Simulation summary

PET-OMAD-S (machine-learned potential) run on Rb4Cl3F (Pm-3m) (remark: doubtful: the cell and its end members may not have kept one structure) finished: mixing enthalpy with respect to Fm-3m RbCl and Fm-3m RbF = 58.72 meV atom⁻¹